Calculated properties

HSE06@PBE predicts that the (110) surface of zinc-blende MgSe (space group F-43m) (10.5 Å film) has a calculated min. direct gap of 3.670 eV. When bulk MgSe (zinc blende, F-43m) is measured, the band gap is 4.05 eV (300 K). GGA-PBEsol predicts that a neutral P-on-As antisite (site 3 of 5) in Ga7PAs5Sb (space group Cm, #8) (42-atom supercell, elemental reference states) has a formation energy E_f of -0.11 eV. GGA-PBE gives the (11-20) NiAgIn3 surface (space group P3m1, #156) (4.6 Å thick) a work function Φ of 4.12 eV. rev-vdW-DF2 predicts that a freestanding sheet of CdCl2 (space group R-3m, #166) (number of layers: 1) has an ionization energy of 8.13 eV.